Crystal, System, Theory, Remark, Lowest formation energy plus long-range migration barrier (charge +1) [eV]
"hydrogen interstitial (H_i) in low-density amorphous InGaZnO4, density 4.75 g/cc", "N = 168 atoms, sample 8, E_F − E_CBM = 0, with respect to ½H2", DFT (r2SCAN), "a learned potential made the glass; the activation energy is too high, to judge by measurements", 0.29
"H_i defect in amorphous In-Ga-Zn oxide, cation ratio In:Ga:Zn = 2:1:2", "N = 161 atoms, sample 1, E_F − E_CBM = 0, with respect to ½H2", HSE06 (relaxed in HSE06), "a learned potential made the glass; the activation energy is too high, to judge by measurements", 0.15
"H_i defect in amorphous In-Ga-Sn oxide, cation ratio In:Ga:Sn = 4:1:1", "N = 155 atoms, sample 3, E_F − E_CBM = 0, with respect to ½H2", HISS, "a learned potential made the glass; the activation energy is too high, to judge by measurements on In-Ga-Zn oxides", 0.10